{"formula": "pristine Cu(110) surface", "case": "etch step CHF3(g) → CHF2 (on 2 Cu) + F (on 2 Cu) (CHF3 breaking its C-F bond), 1.08 nm² supercell", "xc": "r2SCAN+rVV10", "r(F-C) at the TS, bond broken [Å]": 2.03, "lower bound on ν‡, the imaginary frequency at the saddle point [1/cm]": 348}